DFT results

PBEsol predicts that the (100) surface of monoclinic Ir6 Ru1 (C2/m) (8.5-Å-thick slab) has a density of states N(E) averaged over approximately EF ± 0.2 eV of 1.222 states/eV per atom.

PBEsol gives the (0001) surface of hexagonal Hg3 Li1 (P6_3/mmc) (7.2-Å-thick slab) (remark: doubtful) a density of states N(E) averaged over approximately EF ± 0.2 eV of 0.438 states/eV per atom.

LDA predicts that the (100) surface of rutile-type chromium dioxide (4.4-Å-thick slab) has a density of states N(E) averaged over approximately EF ± 0.2 eV of 0.373 states/eV per atom, a spin polarization near the Fermi level of 100 % and a maximum site-projected spin moment of 2.175 Bohr magnetons.

r2SCAN+rVV10 gives the (010) surface of orthorhombic platinum silicide (7.3-Å-thick slab) a density of states N(E) averaged over approximately EF ± 0.2 eV of 0.373 states/eV per atom.

WC gives antifluorite magnesium stannide (Fm-3m) (remark: doubtful) a density of states N(E) averaged over approximately EF ± 0.2 eV of 0.068 states/eV per atom.

RPBE gives the (001) surface of ε-dititanium nitride (4.6-Å-thick slab) a density of states N(E) averaged over approximately EF ± 0.2 eV of 1.084 states/eV per atom.

rev-vdW-DF2 predicts that WMo2 (Fmmm) has a density of states N(E) averaged over approximately EF ± 0.2 eV of 0.587 states/eV per atom and a mean Fermi speed of 7.372 10⁵ m/s.

PBEsol predicts that the (11-20) surface of Ca2Y2CAs2 (P-6m2) (8.3 Å film) (remark: doubtful) has a density of states N(E) averaged over approximately EF ± 0.2 eV of 0.137 states/eV per atom.

WC gives a (111) slab of Ag1 Al3 (thickness of about 9 Å, with substitution of the outermost Ag by Sn) (remark: doubtful) a density of states N(E) averaged over approximately EF ± 0.2 eV of 0.543 states/eV per atom.

WC gives a 2D form of 2H-tantalum disulfide (P6_3/mmc) (3L) a density of states N(E) averaged over approximately EF ± 0.2 eV of 0.726 states/eV per atom.

PBEsol predicts that tetragonal Nb1 W2 (I4/mmm) has a density of states N(E) averaged over approximately EF ± 0.2 eV of 0.407 states/eV per atom and a mean Fermi speed of 7.873 10⁵ m/s.

PBE gives the (0001) surface of hexagonal close-packed nickel (6.1-Å-thick slab) a density of states N(E) averaged over approximately EF ± 0.2 eV of 2.139 states/eV per atom, a spin polarization near the Fermi level of -84.13 % and a maximum site-projected spin moment of 0.675 Bohr magnetons.

r2SCAN+rVV10 gives the (111) surface of cubic Pd1 Ru3 (Pm-3m) (8.7-Å-thick slab) a density of states N(E) averaged over approximately EF ± 0.2 eV of 1.471 states/eV per atom.

r2SCAN+D4 predicts that the (100) surface of SrAl4 (I4/mmm) (11.0 Å film) has a density of states N(E) averaged over approximately EF ± 0.2 eV of 0.334 states/eV per atom.

LDA gives a (001) film of Ag (about 10 Å thick, with Au for the outermost Ag) a density of states N(E) averaged over approximately EF ± 0.2 eV of 0.285 states/eV per atom.

PBE predicts that the (010) surface of orthorhombic Ag1 Mo4 (Fmmm) (6.6-Å-thick slab) has a density of states N(E) averaged over approximately EF ± 0.2 eV of 0.936 states/eV per atom.